First-principles data

DD-RSH-CAM predicts that Be at the In position in GaInZnO4 (No. 160) (remark: the host's gap may be too wide; this method missed its lab check) has a transition level above valence band (+1/-1) of 2.23 eV and a transition level below conduction band (+1/-1) of 2.23 eV.
rev-vdW-DF2 predicts that the band of the bend of OH bonded to Si (mixed with the Si-O stretch of OH bonded to Si; motion of the slab's own bonds; the 4th highest in wavenumber of 4 such; 3 modes per cell) on amorphous SiO2 with 4.1 OH per nm² (1.5 nm² cell) (remark: not checked against measurements; one small patch, and a learned potential made the glass; less sure, as it couples to atoms that were held) has an infrared intensity (per cell, field normal to the surface) of 120 km/mol.